Calculated properties

PBEsol gives a (11-20) slab of Al2CuAg (space group P-6m2) (t_film = 8.5 Å) a work function φ of 4.19 eV.
PBE gives Bi2YLaSe4 (space group P4/mmm) (remark: doubtful) a N(E) within ~0.4 eV of E_F of 0.580 states/eV per atom.
PET-OMat-S (machine-learned potential) predicts that In3AlP4 (space group P-43m) has a shear sound speed (polycrystalline) of 2.874 km s⁻¹ and a Debye temperature derived from elastic moduli of 326.5 K.
PBE predicts that In3Au3Hf2 (space group P-4m2) has a N(E) within ~0.4 eV of E_F of 0.586 states/eV per atom.
HSE06@PBE gives the (110) surface of Cs2SnBr2I4 (space group Imm2) (19.8 Å film) an electron affinity (EA) of 5.05 eV.
SevenNet-l3i5 (machine-learned potential) predicts that C3Si3N8 (space group Pm) has a ΔE_f of 0.02 eV/atom.
r²SCAN gives a 2D slab of Pt2TiZrSe4Te4 (remark: doubtful) an ionization potential of 4.98 eV.
PBE+D3(BJ) predicts that a neutral S vacancy (site 2 of 6) in Mo4S6SeTe (space group P3m1) (36-atom cell) has a mean outward relaxation of the nearest neighbours around the defect of 0.016 Å and a maximum host-atom displacement of 0.081 Å.
revTPSS gives Ni8GeSi3 (space group Pm) (remark: doubtful: it includes the strain energy of another functional's geometry) a ΔE_f of -0.56 eV/atom.
r²SCAN+rVV10 gives W3MoSe12 (space group P4) a calculated band gap of 0.43 eV.
PBE predicts that alpha-cristobalite-like CO2 (space group P41212) has a calculated minimum vertical band gap of 6.787 eV.
PBE+D3(BJ) gives CdZnSSe (space group I212121) (remark: doubtful: it includes the strain energy of another functional's geometry) an E_mix (ref. Cd2SSe and Zn2SSe, both P-4m2) of 3.353 meV atom⁻¹.
AM05 gives Zr2Hf3N5 (space group R-3m) a N(E) within ~0.4 eV of E_F of 0.296 states/eV per atom.
MACE-MPA-0 (machine-learned potential) predicts that In5CuNi6 (space group Pmm2) has a G_Hill of 44.13 GPa, an E_VRH of 114.4 GPa and a ν_H of 0.296.
HSE06@PBE predicts that a (001) slab of rutile zinc(II) fluoride (t_film = 4.7 Å) has an electron affinity (EA) of 3.46 eV.
PBE gives a (001) slab of CoRhFe2 (space group Cmcm) (t_film = 8.3 Å) a work function φ of 4.79 eV.
PBEsol predicts that a (100) slab of VHfO4 (space group Cmmm) (t_film = 13.1 Å) (remark: doubtful) has a work function φ of 6.08 eV.
r²SCAN predicts that a neutral Si vacancy defect (site 7 of 8) in TiZr2HfSi8 (space group Cm) (36-atom supercell, elemental reference states) has a defect formation enthalpy ΔH_f of 1.34 eV.
PET-OMAD-S (machine-learned potential) predicts that a (001) slab of WTa2Si6 (space group C222) (t_film = 19.7 Å) has a surface energy σ of 2.15 J/m^2.
PBEsol gives indium monobismuthide (space group P4/nmm) a lattice parameter along the a axis of 4.893 Å and a lattice parameter c of 4.868 Å. As measured, InBi (P4/nmm) has a = 5.015, c = 4.771 Å (B10).
WC gives a (001) slab of Mo2Ta (space group Cmcm) (t_film = 4.5 Å) (remark: doubtful) a N(E) within ~0.2 eV of E_F of 1.022 states/eV per atom.
PET-MAD-S 1.6+D3(BJ) (machine-learned potential) gives a (110) slab of chalcopyrite cadmium tin diarsenide (t_film = 8.7 Å) a surface energy σ of 0.69 J/m^2.
HSEsol gives Zn3S2Se (space group R3m) a calculated band gap of 2.70 eV.
RPBE gives a (110) slab of Au4Cr (space group I4/m) (t_film = 13.9 Å) a total magnetic moment per atom of 0.83 μB per atom.